Calculated properties

ZrNbC in P-3m1, #164, under an applied pressure of 10 GPa / PBEsol / mean atomic volume 14 Å^3/atom